At the r²SCAN level, PrPO4 [#14] shows a phonon free energy Fph(50 K) of 87 meV atom⁻¹, a phonon free energy Fph(100 K) of 85 meV atom⁻¹, a phonon free energy Fph(200 K) of 77 meV atom⁻¹, a phonon free energy Fph(298 K) of 62 meV atom⁻¹, a phonon free energy Fph(600 K) of -16 meV atom⁻¹ and a phonon free energy Fph(1000 K) of -171 meV atom⁻¹.
At the r²SCAN level, YTeO4F [#12] shows a phonon free energy Fph(50 K) of 62 meV atom⁻¹, a phonon free energy Fph(100 K) of 59 meV atom⁻¹, a phonon free energy Fph(200 K) of 47 meV atom⁻¹, a phonon free energy Fph(298 K) of 26 meV atom⁻¹, a phonon free energy Fph(600 K) of -76 meV atom⁻¹ and a phonon free energy Fph(1000 K) of -265 meV atom⁻¹.
At the r²SCAN level, CoPd2Te2 [Ibam] shows a phonon free energy Fph(50 K) of 25 meV atom⁻¹, a phonon free energy Fph(100 K) of 19 meV atom⁻¹, a phonon free energy Fph(200 K) of -4 meV atom⁻¹, a phonon free energy Fph(298 K) of -39 meV atom⁻¹, a phonon free energy Fph(600 K) of -190 meV atom⁻¹ and a phonon free energy Fph(1000 K) of -449 meV atom⁻¹.
At the r²SCAN level, Cr5Si3 [#140] shows a phonon free energy Fph(50 K) of 51 meV atom⁻¹, a phonon free energy Fph(100 K) of 50 meV atom⁻¹, a phonon free energy Fph(200 K) of 41 meV atom⁻¹, a phonon free energy Fph(298 K) of 23 meV atom⁻¹, a phonon free energy Fph(600 K) of -71 meV atom⁻¹ and a phonon free energy Fph(1000 K) of -255 meV atom⁻¹.
At the r²SCAN level, SrAlTaO5 [C2/c] shows a phonon free energy Fph(50 K) of 71 meV atom⁻¹, a phonon free energy Fph(100 K) of 70 meV atom⁻¹, a phonon free energy Fph(200 K) of 61 meV atom⁻¹, a phonon free energy Fph(298 K) of 45 meV atom⁻¹, a phonon free energy Fph(600 K) of -40 meV atom⁻¹ and a phonon free energy Fph(1000 K) of -207 meV atom⁻¹.
According to r²SCAN, YbIn [Pm-3m] has a phonon free energy Fph(50 K) of 13 meV atom⁻¹, a phonon free energy Fph(100 K) of 4 meV atom⁻¹, a phonon free energy Fph(200 K) of -31 meV atom⁻¹, a phonon free energy Fph(298 K) of -78 meV atom⁻¹, a phonon free energy Fph(600 K) of -265 meV atom⁻¹ and a phonon free energy Fph(1000 K) of -575 meV atom⁻¹.
At the r²SCAN level, BaSnTeO6 [#163] shows a phonon free energy Fph(50 K) of 67 meV atom⁻¹, a phonon free energy Fph(100 K) of 65 meV atom⁻¹, a phonon free energy Fph(200 K) of 54 meV atom⁻¹, a phonon free energy Fph(298 K) of 37 meV atom⁻¹, a phonon free energy Fph(600 K) of -54 meV atom⁻¹ and a phonon free energy Fph(1000 K) of -229 meV atom⁻¹.
According to r2SCAN+rVV10, Pd(SO4)2 [#12] has a phonon free energy Fph(50 K) of 95 meV atom⁻¹, a phonon free energy Fph(100 K) of 94 meV atom⁻¹, a phonon free energy Fph(200 K) of 85 meV atom⁻¹, a phonon free energy Fph(298 K) of 71 meV atom⁻¹, a phonon free energy Fph(600 K) of -3 meV atom⁻¹ and a phonon free energy Fph(1000 K) of -151 meV atom⁻¹.
According to r²SCAN, Cd3Al2Si3O12 garnet has a phonon free energy Fph(50 K) of 84 meV atom⁻¹, a phonon free energy Fph(100 K) of 83 meV atom⁻¹, a phonon free energy Fph(200 K) of 76 meV atom⁻¹, a phonon free energy Fph(298 K) of 63 meV atom⁻¹, a phonon free energy Fph(600 K) of -9 meV atom⁻¹ and a phonon free energy Fph(1000 K) of -157 meV atom⁻¹.
At the r²SCAN level, Pb8Zn(BO3)6 [#148] shows a phonon free energy Fph(50 K) of 78 meV atom⁻¹, a phonon free energy Fph(100 K) of 74 meV atom⁻¹, a phonon free energy Fph(200 K) of 60 meV atom⁻¹, a phonon free energy Fph(298 K) of 38 meV atom⁻¹, a phonon free energy Fph(600 K) of -64 meV atom⁻¹ and a phonon free energy Fph(1000 K) of -251 meV atom⁻¹.
At the r2SCAN+U level, orthorhombic TbCoO3 shows a phonon free energy Fph(50 K) of 70 meV atom⁻¹, a phonon free energy Fph(100 K) of 68 meV atom⁻¹, a phonon free energy Fph(200 K) of 61 meV atom⁻¹, a phonon free energy Fph(298 K) of 46 meV atom⁻¹, a phonon free energy Fph(600 K) of -34 meV atom⁻¹ and a phonon free energy Fph(1000 K) of -196 meV atom⁻¹.
At the r²SCAN level, CuAl3As2Se2 [#115] shows a phonon free energy Fph(50 K) of 39 meV atom⁻¹, a phonon free energy Fph(100 K) of 36 meV atom⁻¹, a phonon free energy Fph(200 K) of 19 meV atom⁻¹, a phonon free energy Fph(298 K) of -7 meV atom⁻¹, a phonon free energy Fph(600 K) of -129 meV atom⁻¹ and a phonon free energy Fph(1000 K) of -350 meV atom⁻¹.
According to r²SCAN, TlMnAs3S6 [#159] has a phonon free energy Fph(50 K) of 32 meV atom⁻¹, a phonon free energy Fph(100 K) of 27 meV atom⁻¹, a phonon free energy Fph(200 K) of 5 meV atom⁻¹, a phonon free energy Fph(298 K) of -27 meV atom⁻¹, a phonon free energy Fph(600 K) of -168 meV atom⁻¹ and a phonon free energy Fph(1000 K) of -414 meV atom⁻¹.
At the r²SCAN level, AgZn2BO4 [I-42m] shows a phonon free energy Fph(50 K) of 75 meV atom⁻¹, a phonon free energy Fph(100 K) of 72 meV atom⁻¹, a phonon free energy Fph(200 K) of 62 meV atom⁻¹, a phonon free energy Fph(298 K) of 44 meV atom⁻¹, a phonon free energy Fph(600 K) of -44 meV atom⁻¹ and a phonon free energy Fph(1000 K) of -214 meV atom⁻¹.
At the r2SCAN+U level, perovskite InCrO3 shows a phonon free energy Fph(50 K) of 68 meV atom⁻¹, a phonon free energy Fph(100 K) of 67 meV atom⁻¹, a phonon free energy Fph(200 K) of 59 meV atom⁻¹, a phonon free energy Fph(298 K) of 44 meV atom⁻¹, a phonon free energy Fph(600 K) of -38 meV atom⁻¹ and a phonon free energy Fph(1000 K) of -202 meV atom⁻¹.
At the r2SCAN+rVV10 level, Sn3SeS3 [#11] shows a phonon free energy Fph(50 K) of 27 meV atom⁻¹, a phonon free energy Fph(100 K) of 21 meV atom⁻¹, a phonon free energy Fph(200 K) of -4 meV atom⁻¹, a phonon free energy Fph(298 K) of -39 meV atom⁻¹, a phonon free energy Fph(600 K) of -190 meV atom⁻¹ and a phonon free energy Fph(1000 K) of -451 meV atom⁻¹.
According to r²SCAN, Na8Cu5O10 [#8] has a phonon free energy Fph(50 K) of 55 meV atom⁻¹, a phonon free energy Fph(100 K) of 53 meV atom⁻¹, a phonon free energy Fph(200 K) of 41 meV atom⁻¹, a phonon free energy Fph(298 K) of 21 meV atom⁻¹, a phonon free energy Fph(600 K) of -78 meV atom⁻¹ and a phonon free energy Fph(1000 K) of -266 meV atom⁻¹.
At the r2SCAN+rVV10 level, Ag2HgSnSe2S2 [#42] shows a phonon free energy Fph(50 K) of 23 meV atom⁻¹, a phonon free energy Fph(100 K) of 15 meV atom⁻¹, a phonon free energy Fph(200 K) of -15 meV atom⁻¹, a phonon free energy Fph(298 K) of -56 meV atom⁻¹, a phonon free energy Fph(600 K) of -224 meV atom⁻¹ and a phonon free energy Fph(1000 K) of -506 meV atom⁻¹.
According to r2SCAN+rVV10, AlAsO3 [#148] has a phonon free energy Fph(50 K) of 81 meV atom⁻¹, a phonon free energy Fph(100 K) of 80 meV atom⁻¹, a phonon free energy Fph(200 K) of 75 meV atom⁻¹, a phonon free energy Fph(298 K) of 63 meV atom⁻¹, a phonon free energy Fph(600 K) of -6 meV atom⁻¹ and a phonon free energy Fph(1000 K) of -151 meV atom⁻¹.
According to r2SCAN+rVV10, Ca4MgTe5 [R-3m] has a phonon free energy Fph(50 K) of 23 meV atom⁻¹, a phonon free energy Fph(100 K) of 17 meV atom⁻¹, a phonon free energy Fph(200 K) of -7 meV atom⁻¹, a phonon free energy Fph(298 K) of -44 meV atom⁻¹, a phonon free energy Fph(600 K) of -198 meV atom⁻¹ and a phonon free energy Fph(1000 K) of -463 meV atom⁻¹.
At the r2SCAN+rVV10 level, C20H12MnN2O4 [#15] shows a phonon free energy Fph(50 K) of 195 meV atom⁻¹, a phonon free energy Fph(100 K) of 194 meV atom⁻¹, a phonon free energy Fph(200 K) of 189 meV atom⁻¹, a phonon free energy Fph(298 K) of 180 meV atom⁻¹, a phonon free energy Fph(600 K) of 134 meV atom⁻¹ and a phonon free energy Fph(1000 K) of 35 meV atom⁻¹.
At the r2SCAN+rVV10 level, K2NaInCl6 [#14] shows a phonon free energy Fph(50 K) of 25 meV atom⁻¹, a phonon free energy Fph(100 K) of 20 meV atom⁻¹, a phonon free energy Fph(200 K) of -4 meV atom⁻¹, a phonon free energy Fph(298 K) of -38 meV atom⁻¹, a phonon free energy Fph(600 K) of -189 meV atom⁻¹ and a phonon free energy Fph(1000 K) of -448 meV atom⁻¹.
According to r²SCAN, CaCuF5 [#15] has a phonon free energy Fph(50 K) of 51 meV atom⁻¹, a phonon free energy Fph(100 K) of 49 meV atom⁻¹, a phonon free energy Fph(200 K) of 37 meV atom⁻¹, a phonon free energy Fph(298 K) of 15 meV atom⁻¹, a phonon free energy Fph(600 K) of -88 meV atom⁻¹ and a phonon free energy Fph(1000 K) of -283 meV atom⁻¹.
According to r²SCAN, TaSn2 [#70] has a phonon free energy Fph(50 K) of 21 meV atom⁻¹, a phonon free energy Fph(100 K) of 15 meV atom⁻¹, a phonon free energy Fph(200 K) of -11 meV atom⁻¹, a phonon free energy Fph(298 K) of -49 meV atom⁻¹, a phonon free energy Fph(600 K) of -208 meV atom⁻¹ and a phonon free energy Fph(1000 K) of -480 meV atom⁻¹.